First-principles data

Ga2Se5 (C2/m)
functional: r2SCAN+rVV10
mass density: 5.10 g/cm³
energy relative to competing phases: 33 meV per atom
cohesive energy (E_coh): 3.26 eV atom⁻¹

Mg2HgZn2Se5(30-2) surface (C2, monoclinic)
functional: r²SCAN
γ_surf: 0.41 J m⁻²

ZnFeRhO4 (Imma, orthorhombic)
functional: r2SCAN+U
bulk modulus: 193 GPa

LuGaO3 (P63cm, hexagonal)
functional: AMSET (on r2SCAN's bands)
μe in the photodiode: 155.5 cm²/(V s)
mobility μp of holes in the photodiode material: 6.6 cm²/(V s)

tetrafluorogermane (GeF4) (I-43m, cubic)
functional: r2SCAN+rVV10
magnetic moment per atom: 0.00 μ_B/atom

HfZnAl2 (P4/mmm), (111) surface
functional: r²SCAN
WF: 4.52 eV

LaCo6Si4 (P-6m2)
functional: r²SCAN
magnetic moment per atom: 0.00 μ_B/atom

SmSbO4 (P-1)
functional: r2SCANh
mass density: 7.22 g/cm³
energy relative to competing phases: -65 meV per atom